| Compound | Symmetry | System | Functional | Remark | Result |
|---|---|---|---|---|---|
| P-3m1 PdTe2 (0001) deposited on P-3m1 La2O3 (0001) | - | - | r²SCAN+rVV10 | this method failed a lab check: work of separation | interface separation energy 0.422 J m-2 |
| monolayer MoSe2 on Cr(100) | - | - | r²SCAN+rVV10 | - | energy per unit area to separate the interface into unrelaxed slabs 1.91 J m-2; vertical separation dz at the interface 2.35 Å; WF of the contact 4.16 eV; vacuum-level shift ΔE_vac upon sheet adsorption 0.265 eV |
| Im-3m Na (110) deposited on Fm-3m Ac (111) | - | - | r²SCAN+rVV10 | - | interface separation energy 0.851 J m-2; minimum distance across the interface d_min 3.77 Å; Φ(Na) − Φ(Ac) -0.192 eV |
| Mo3Ir/a-HfO2 stack | - | - | r2SCAN meta-GGA | a learned potential made the glass; this method failed a lab check: effective work function on HfO₂ | effective gate work function φm,eff 3.96 eV |
| I4/mmm HfH2 (112) deposited on I4/mcm Fe2B (101) | - | - | r²SCAN+rVV10 | - | interface separation energy 3.39 J m-2; minimum distance across the interface d_min 1.71 Å; Φ(HfH2) − Φ(Fe2B) -0.787 eV |
| GaN–In0.1875Al0.5Ga0.3125N heterointerface, pseudomorphic on GaN(10−10) | - | - | HSE06 with spin–orbit coupling | - | CBO (In0.1875Al0.5Ga0.3125N − GaN) 0.00849 eV; computed band gap Eg of GaN 3.22 eV; computed band gap Eg of In0.1875Al0.5Ga0.3125N 3.41 eV |
| Fm-3m Ag (110) deposited on R-3m BaSiF6 (11-20) | - | - | r²SCAN+rVV10 | this method failed a lab check: work of separation | interface separation energy 0.376 J m-2 |
| Pbcn FeAl3Si2 (001) deposited on Fm-3m Cu (110), coincidence cell 2 | - | - | r²SCAN+rVV10 | - | interface separation energy 3.60 J m-2; minimum distance across the interface d_min 2.20 Å; Φ(FeAl3Si2) − Φ(Cu) 0.0249 eV |
| Zn8Ni4Li | I4/mmm | (1 1 1) slab, no spin | r2SCAN meta-GGA | - | γ_surf 1.45 J m-2 |
| I4_1/amd Sn (100) deposited on Pm-3m PaIr3 (111) | - | - | r²SCAN+rVV10 | - | interface separation energy 2.71 J m-2; minimum distance across the interface d_min 2.68 Å; Φ(Sn) − Φ(PaIr3) -0.156 eV |
| Eu/Ga2AsSb (001) | - | - | r²SCAN with HSE06 band edges | this method failed a lab check: a barrier's change between two contacts on one III–V crystal; this method failed a lab check: a barrier's change between two nitrides or other such compounds on Si or Ge | Schottky barrier Φn -0.236 eV; Schottky barrier Φp 0.648 eV |
| Fm-3m MgO(100) on Fm-3m BaF2(111), fit 2 | - | - | r²SCAN+rVV10 | - | interface separation energy 0.457 J m-2; minimum distance across the interface d_min 2.00 Å; interface dipole barrier 0.770 eV |
| P6_3/mcm Sc5Si3 (0001) deposited on P6_3/mmc V2AlC (0001) | - | - | r²SCAN+rVV10 | - | interface separation energy 4.22 J m-2; minimum distance across the interface d_min 2.47 Å; Φ(Sc5Si3) − Φ(V2AlC) -0.718 eV |
| ZrSe2/Sb2Te3 vdW heterojunction | - | - | HSE06 with r²SCAN's spin-orbit shift | - | computed band gap Eg of Sb2Te3 0.718 eV; computed band gap Eg of ZrSe2 1.08 eV |
| Pna21 MgSiN2(100) on P42/mnm SnO2(110), fit 2 | - | - | r²SCAN+rVV10 with HSE06 band edges | - | VBO (MgSiN2 − SnO2) 2.26 eV; CBO (MgSiN2 − SnO2) 4.99 eV |
| P6/mmm TaB2 (0001) on P-3m1 SrMg2N2 (0001) | - | - | r²SCAN+rVV10 with HSE06 band edges | this method failed a lab check: a barrier's change between two metals on one substrate | Schottky barrier Φn 2.38 eV; Schottky barrier Φp 0.563 eV |
| Fm-3m TaC (100) deposited on I-42d CuAlS2 (101) | - | - | r²SCAN+rVV10 | - | minimum distance across the interface d_min 1.94 Å; interface dipole barrier -0.527 eV |
| Al0.125Ga0.875As0.8125Sb0.1875–In0.1875Ga0.8125As heterointerface, pseudomorphic on GaAs(001) | - | - | HSE06 with spin–orbit coupling | - | CBO (In0.1875Ga0.8125As − Al0.125Ga0.875As0.8125Sb0.1875) -0.313 eV; VBO (Al0.125Ga0.875As0.8125Sb0.1875 − In0.1875Ga0.8125As) 0.146 eV; computed band gap Eg of Al0.125Ga0.875As0.8125Sb0.1875 1.20 eV; computed band gap Eg of In0.1875Ga0.8125As 1.03 eV |
| P-6m2 MoP (0001) deposited on I-42d CdSnP2 (110), coincidence cell 2 | - | - | r²SCAN+rVV10 | - | minimum distance across the interface d_min 2.39 Å; interface dipole barrier -0.401 eV |
| F-43m AlSb(100) on P42/ncm AuI(001) | - | - | r²SCAN+rVV10 | - | interface separation energy 0.280 J m-2; minimum distance across the interface d_min 3.74 Å; interface dipole barrier 0.675 eV |
| Bi2Te3/In2Se3-tet vdW heterojunction | - | - | HSE06 with r²SCAN's spin-orbit shift | - | computed band gap Eg of In2Se3-tet 1.50 eV |
| Pnma GeS (001) deposited on I4_1/a HfGeO4 (001) | - | - | r²SCAN+rVV10 | - | interface separation energy 0.399 J m-2; minimum distance across the interface d_min 2.75 Å; interface dipole barrier -0.590 eV |
| Fm-3m NaI (100) deposited on Pnma GeS (100) | - | - | r²SCAN+rVV10 | - | interface separation energy 0.266 J m-2; minimum distance across the interface d_min 3.58 Å; interface dipole barrier -0.0780 eV |
| Fd-3m Si (111) deposited on P-6m2 InSe (0001) | - | - | r²SCAN+rVV10 | - | minimum distance across the interface d_min 2.33 Å |